DFT results

| Formula | Symmetry | Case | Method | Mean U by linear response [eV] | Mean V to the ligands by linear response [eV] | D share of the valence-band top by PBEsol+U+V [%] |
|---|---|---|---|---|---|---|
| MnFe2O4 | Imma | element: Mn | PBEsol+U+V | 6.96 | 0.91 | 32 |
| CuHgO₂ (copper mercury oxide) | No. 88 | element: Cu | PBEsol+U+V | 9.65 | 1.17 | 9 |
| Fe₄O₅ (iron oxide) | No. 63 | element: Fe | PBEsol+U+V | 6.49 | 0.80 | 28 |
| SrNiO₂ (strontium nickel oxide) | No. 63 | element: Ni | PBEsol+U+V | 10.10 | 1.26 | 14 |